Simulation summary

| Formula | System | Functional | Remark | Full-layer coverage, until sites run out or further molecules gain over 0.5 eV less than the first [molecules per nm²] |
|---|---|---|---|---|
| a-SiO2 (F coverage: 4.1 nm⁻²) | inhibitor layer of aniline (bound by aniline + F* → C6H6N* + HF), 1.45 nm² periodic slab model | ωB97M-V//r2SCAN+rVV10 | r2SCAN+rVV10 missed its lab check on layers' densities and losses; one patch of a glass that a learned potential made; the full layer is unfavourable at 200 °C and 100 Pa; the slab has a lower form; this layer may not form | 4.1 |